Simulation summary

Calculations on BaNb5O15Sr4 (P4/mmm) with r²SCAN yield a ρλ along the worst axis of 17.7 ×10⁻¹⁶ Ω m². Calculations on B2FeHf2 (Cmmm) with r²SCAN yield a ρλ along the worst axis of 30.2 ×10⁻¹⁶ Ω m². Calculations on GeLa6Si2 (Immm) with r²SCAN yield a ρλ along the worst axis of 57.3 ×10⁻¹⁶ Ω m² and a spin polarization of the current of 4 %. With r²SCAN, we obtain for Zr5TiPd4 (P4/mmm) a ρλ along the worst axis of 31.7 ×10⁻¹⁶ Ω m² and a spin polarization of the current of -1 %. With r²SCAN, we obtain for Pt3Sc2Zr (Cmmm) a ρλ along the worst axis of 9.79 ×10⁻¹⁶ Ω m². With r²SCAN, we obtain for CHfSbZr (P-3m1) a ρλ along the worst axis of 19.3 ×10⁻¹⁶ Ω m². Calculations on AgBaCaPd (R3m) with r²SCAN yield a ρλ along the worst axis of 25.9 ×10⁻¹⁶ Ω m². With r²SCAN, we obtain for PtTi2Zn (I4/mmm) a ρλ along the worst axis of 9.91 ×10⁻¹⁶ Ω m². With r²SCAN, we obtain for BiIn2Ti5 (I4/mmm) a ρλ along the worst axis of 42.6 ×10⁻¹⁶ Ω m². With r2SCAN+rVV10, we obtain for La2YBi3 (I4/mmm) a ρλ along the worst axis of 147 ×10⁻¹⁶ Ω m². Calculations on AgSn2 (I4/mcm) with r²SCAN yield a ρλ along the worst axis of 11.6 ×10⁻¹⁶ Ω m². With r²SCAN, we obtain for IrMgSn3 (C2/m) a ρλ along the worst axis of 36.3 ×10⁻¹⁶ Ω m². With r²SCAN, we obtain for Y2MoCoSi2C (Cm) a ρλ along the worst axis of 24.3 ×10⁻¹⁶ Ω m². With r²SCAN, we obtain for Au2BaMgSn (I-4m2) a ρλ along the worst axis of 26.2 ×10⁻¹⁶ Ω m². With r²SCAN, we obtain for MnP-type ZrTe (Pnma) a ρλ along the worst axis of 58.3 ×10⁻¹⁶ Ω m². Calculations on Cu7Rh3 (C2/m) with r²SCAN yield a ρλ along the worst axis of 14.7 ×10⁻¹⁶ Ω m². With r²SCAN, we obtain for NdRh3Si2 (Imma) a ρλ along the worst axis of 53.7 ×10⁻¹⁶ Ω m². Calculations on AgGaLa (C2/m) with r²SCAN yield a ρλ along the worst axis of 30.2 ×10⁻¹⁶ Ω m². With r²SCAN, we obtain for Ag3Al5Ca2 (P-4m2) a ρλ along the worst axis of 20.5 ×10⁻¹⁶ Ω m². With r²SCAN, we obtain for CaLa5Zn6 (Cmmm) a ρλ along the worst axis of 19.7 ×10⁻¹⁶ Ω m² and a spin polarization of the current of -9 %. Calculations on AgSe3Y4 (Cmmm) with r²SCAN yield a ρλ along the worst axis of 23.4 ×10⁻¹⁶ Ω m². With r²SCAN, we obtain for Co2Pt (C2/m) a ρλ along the worst axis of 12.4 ×10⁻¹⁶ Ω m² and a spin polarization of the current of 57 %. Calculations on PtSi3Y2 (P6/mmm) with r²SCAN yield a ρλ along the worst axis of 23.7 ×10⁻¹⁶ Ω m². Calculations on KGaSb (Pmmn) with r2SCAN+rVV10 yield a ρλ along the worst axis of 752 ×10⁻¹⁶ Ω m². Calculations on CsS2Yb (R-3m) with r2SCAN+rVV10 yield a ρλ along the worst axis of 995 ×10⁻¹⁶ Ω m². Calculations on Al6AuSi4Sr2 (R-3m) with r²SCAN yield a ρλ along the worst axis of 105 ×10⁻¹⁶ Ω m². Calculations on CoIr5W2 (Amm2) with r²SCAN yield a ρλ along the worst axis of 27.5 ×10⁻¹⁶ Ω m². With r²SCAN, we obtain for Mg3AuZn8 (R3m) a ρλ along the worst axis of 16.2 ×10⁻¹⁶ Ω m². Calculations on AsInLa (P4/nmm) with r2SCAN+rVV10 yield a ρλ along the worst axis of 71.5 ×10⁻¹⁶ Ω m². Calculations on PtRu4Zr5 (P4/mmm) with r²SCAN yield a ρλ along the worst axis of 14.2 ×10⁻¹⁶ Ω m². Calculations on GePZr4 (P4/mcc) with r²SCAN yield a ρλ along the worst axis of 58.5 ×10⁻¹⁶ Ω m². With r²SCAN, we obtain for V6CrPt (Amm2) a ρλ along the worst axis of 11.1 ×10⁻¹⁶ Ω m² and a spin polarization of the current of -19 %.